Simulation summary

1. MoVS₂Se₂ [P6̄m2], ε_biax = -0.75% in the (0001) plane: PBE+rVV10L total magnetic moment per atom 0.11 Bohr magnetons per atom